Simulation summary

DFT (r2SCAN) run on IrK₂RbO₂ (space group Pnnm, No. 58) finished: cohesive energy with spin-orbit coupling = 3.45 eV/atom
DFT (r2SCAN) run on HfLiRbF₆ (space group P3̄1c, No. 163) finished: cohesive energy with spin-orbit coupling = 5.19 eV/atom
DFT (r2SCAN) run on TaMnIrAl (space group F-43m) finished: cohesive energy with spin-orbit coupling = 5.80 eV/atom
r2SCAN+rVV10 run on OsLa₆Cl₁₀ (space group P1̄, No. 2) finished: cohesive energy with spin-orbit coupling = 5.01 eV/atom